Calculated properties

1. MnFePt2 (I-4m2), -1.5% uniaxial strain along [001]: LDA (VWN) density of states within about 0.2 eV of the Fermi level 0.828 states/eV per atom, mean Fermi velocity 2.793 10⁵ m/s, spin polarisation near the Fermi level 56.65 %, largest spin moment on one atom 3.343 μB
2. HfZnO3 (R3c): DFT (PBEsol) elastic Debye temperature 452.2 K
3. Sn2Cu3Ni3 (Pm), uniaxially strained by -1% along [001]: DFT (PBE) density of states within about 0.2 eV of the Fermi level 0.514 states/eV per atom, energy relative to the unstrained cell 0.599 meV/atom, uniaxial stress, positive in tension -1.391 GPa
4. sinoite (disilicon dinitride oxide), under uniaxial strain of +2.4% in the [010] direction, other dimensions fixed: PBE0@PBE calculated band gap 7.01 eV
5. HfVN2 (P3m1): MACE-MPA-0 (machine-learned potential) shear modulus (Hill average) 116.4 GPa, Young's modulus (Hill average) 301.1 GPa, elastic constant C11 394.8 GPa, elastic constant C12 165.4 GPa, elastic constant C13 169.8 GPa, elastic constant C33 388.5 GPa
6. Li2TiMoO6 (P4/mmm): WC (remark: doubtful) density of states within about 0.2 eV of the Fermi level 0.069 states/eV per atom
7. ordered SnS0.5Se0.5 (Pmn2_1): DFT (LDA) calculated band gap 0.62 eV
8. NiCoFe2 (Fm-3m), at p = 3 GPa: rVV10 density of states within about 0.2 eV of the Fermi level 1.497 states/eV per atom, mean Fermi velocity 1.921 10⁵ m/s, spin polarisation near the Fermi level -80.33 %, largest spin moment on one atom 2.627 μB
9. ordered Sn0.5Ge0.5Se0.5Te0.5 (Pm), shear strain of +3.6% between the [100] and [010] directions: GLLB-SC calculated band gap 0.89 eV
10. Sc3AlN4 (Cmmm), -1% uniaxial strain along [001]: DFT (LDA) energy relative to the unstrained cell 1.447 meV/atom, uniaxial stress, positive in tension -4.350 GPa
11. InBi2SbSe6, two-dimensional crystal: DFT (r2SCAN) hole mass (harmonic mean over directions) 0.920 m_e
12. AlAg2Li (Fm-3m): PET-OMat-S (machine-learned potential) shear modulus (Hill average) 34.45 GPa, Young's modulus (Hill average) 88.98 GPa, elastic constant C11 94.05 GPa, elastic constant C12 59.64 GPa, elastic constant C44 54.66 GPa, Poisson's ratio (Hill average) 0.291
13. ordered InP0.875Sb0.125 (Cm): PET-OMat-S (machine-learned potential) (remark: without LO-TO splitting) top optical phonon 311 cm-1
14. ordered In0.75Ga0.25Te (I422), ε_biax = +3% in the (001) plane: DFT (PBE) strain normal to the (001) plane -1.281 %
15. PtHfS4, two-dimensional crystal, ε_biax = +1% in plane: DFT (PBE) electron affinity 5.17 eV
16. V7WN8 (P-3m1): PET-OMat-S (machine-learned potential) (remark: without LO-TO splitting) top optical phonon 683 cm-1
17. In5CuNi4 (P4/m): SevenNet-0 (machine-learned potential) volume 15.8 Å³/atom
18. C5Si (P3m1), ε_biax = -1.5% in the (0001) plane: DFT (PBEsol) volume 7.0 Å³/atom
19. CuNaSe (P4/nmm), uniaxially strained by +1.2% along [110]: DFT (PBEsol) energy relative to the unstrained cell 0.320 meV/atom
20. Al2SeS, sheet: PBEsol+SOC ionization energy 6.03 eV
21. InCuSSe (I2_12_12_1), (001) biaxial strain, ε_∥ = -4.5%, ε_⊥ = 0: MACE-MPA-0 (machine-learned potential) energy relative to the unstrained cell 41.99 meV/atom, mean in-plane stress, positive in tension -7.018 GPa
22. ordered Ga0.5Al0.5N (P3m1): DFT (PBE) calculated smallest direct gap 2.891 eV
23. dicobalt germanide (Pnma), uniaxially strained by -2.25% along [100]: DFT (PBE) density of states within about 0.4 eV of the Fermi level 1.020 states/eV per atom, spin polarisation near the Fermi level -27.03 %, largest spin moment on one atom 0.757 μB, energy relative to the unstrained cell 4.331 meV/atom, uniaxial stress, positive in tension -5.409 GPa
24. Fe2PdCo3 (P3m1): revPBE net moment 1.82 μB/atom